With r2SCAN+D3(BJ), we obtain for K2Hg3Pb2S8 [C2] a formation energy of -0.54 eV per atom.